Computed values

We ran DFT (PBEsol) on the tetragonal BaAl₂Sn₂(100) surface (P4/nmm, tetragonal) (5.1 Å thin film) and found that its calculated electronic band gap is 0.00 eV.